Simulation summary

r2SCAN on HSE06 geometries gives In on Sn's site in rutile SnO2 in P42/mnm (charge +1, spin 1, about C2v symmetry, nucleus: Sn with 6 O at 2.00 to 2.17 Å, 2.17 Å from the atom with the most spin, mean of 2 alike) (remark: the isotropic part lacks core polarization) an isotropic ¹¹⁹Sn hyperfine coupling a of 68.0 MHz and an axial ¹¹⁹Sn hyperfine coupling b (A∥ = a + 2b) of 2.17 MHz.